DFT results

Compound	Functional	Remark	E_b of the adatom relative to the free atom (negative = bound) [eV]
Cu self-adatom on Cu(111) with 25 at.% Cr in the outermost layer	r2SCAN+rVV10	this method missed its lab check on metal adatoms; the added element's arrangement is assumed	-3.360
one Ru ad-atom on Ru(0001), θ_O = 1/4	RPBE	the same calculation in r2SCAN+rVV10 missed its lab check on metal adatoms; the adatom is metastable, as it's lower once it enters or rearranges the surface; the added element's arrangement is assumed	-4.148
isolated Ru adatom on Ta(110) whose top layer contains Al at a fraction of 1/4	RPBE	the same calculation in r2SCAN+rVV10 missed its lab check on metal adatoms; the added element's arrangement is assumed	-6.262
single Ru adatom on bare Ti-terminated TiN(111)	RPBE	the same calculation in r2SCAN+rVV10 missed its lab check on metal adatoms; the program warned about an electronic state; the slab's magnetism may be an artefact	-5.989
isolated Ru adatom on W(110) whose top layer contains Pb at a fraction of 1/4	PBEsol	the same calculation in r2SCAN+rVV10 missed its lab check on metal adatoms; the adatom is metastable, as it's lower once it enters or rearranges the surface; the added element's arrangement is assumed	-6.629
a single O adatom on Ir(111)	PBEsol	not checked against measurements	-5.261
isolated Mo(ads) on biaxially strained Co(0001) (ε = −1.5%, compressive)	RPBE	the same calculation in r2SCAN+rVV10 missed its lab check on metal adatoms	-3.369
isolated Zn adatom on graphene	r2SCAN+rVV10	this method missed its lab check on metal adatoms	-0.146
Rh self-adatom on Rh(111) with 25 at.% Pd in the outermost layer	RPBE	the same calculation in r2SCAN+rVV10 missed its lab check on metal adatoms; functionals disagree on its spin; the added element's arrangement is assumed	-3.688
a single Cu adatom on Mo(110) with Ir in a quarter of its top layer	PBEsol	the same calculation in r2SCAN+rVV10 missed its lab check on metal adatoms; the added element's arrangement is assumed	-3.790
a single Pd adatom on bare Si(100), with buckled dimers (p(2×2))	r2SCAN+rVV10	this method missed its lab check on metal adatoms	-4.341
lone tungsten adatom on monolayer MoS₂	HSE06+D3(BJ)//r2SCAN+rVV10	the same calculation in r2SCAN+rVV10 missed its lab check on metal adatoms; the adatom is metastable, as it's lower once it enters or rearranges the surface	-2.098
isolated O adatom on the clean (001) surface of tetragonal β-Mo₂N-type W₂N	rev-vdW-DF2	not checked against measurements; the surface is metastable, as it has a lower form	-6.724
single B adatom on the Ag(111) surface	r2SCAN+rVV10	not checked against measurements	-3.119